DFT results

r2SCAN meta-GGA predicts that LaSc2Pd (space group P4/mmm, #123) has a ħω_p (intraband, unscreened) of 3.51 eV, a lowest bare plasma energy over all polarisations of 1.93 eV, a lowest plasmon frequency of 11.12 eV, a plasmonic FOM (−Re ε/Im ε) at 633 nm of 0.29, a solar absorptivity of the opaque material of 36 % and a visible transmittance T_vis at a film thickness of 10 nm of 24 %.
HSE06 hybrid DFT predicts that In2SnGeBr6 (space group P4mm, #99) has a calculated band gap E_g of 1.00 eV.